Simulation summary

RbMoO₆As in Fddd
functional: r2SCAN+SOC
band gap Eg including spin-orbit coupling (r2SCAN): 3.00 eV

Na₂Si₃O₇·H₂O in P2₁/c
functional: r2SCAN+SOC
band gap Eg including spin-orbit coupling (r2SCAN): 5.28 eV

C₁₀H₈F₅O₄Re in P1̄
functional: r2SCAN+SOC
band gap Eg including spin-orbit coupling (r2SCAN): 2.36 eV

C7H5BF2O3 in P21/c
functional: r2SCAN+SOC
band gap Eg including spin-orbit coupling (r2SCAN): 2.59 eV

Ag₃FrO₂ in P3̄m1
functional: r2SCAN+SOC
band gap Eg including spin-orbit coupling (r2SCAN): 1.57 eV

Ba2(HF2)(PF6)F2 in P-1
functional: r2SCAN+SOC
band gap Eg including spin-orbit coupling (r2SCAN): 7.09 eV

Lu₂LiNaF₈ in Cmcm
functional: r2SCAN+SOC
band gap Eg including spin-orbit coupling (r2SCAN): 6.84 eV

CePbRb₂O₄ in P2/m
functional: r2SCAN+SOC
band gap Eg including spin-orbit coupling (r2SCAN): 1.44 eV

C₁₅H₉F₅N₂O in P1̄
functional: r2SCAN+SOC
band gap Eg including spin-orbit coupling (r2SCAN): 2.21 eV

CaSnGeO5 in C2/c
functional: r2SCAN+SOC
band gap Eg including spin-orbit coupling (r2SCAN): 3.44 eV

C₈H₁₂N₂O₅ in P1̄
functional: r2SCAN+SOC
band gap Eg including spin-orbit coupling (r2SCAN): 4.77 eV

BaLu2O4 in Fd-3m
functional: r2SCAN+SOC
band gap Eg including spin-orbit coupling (r2SCAN): 3.29 eV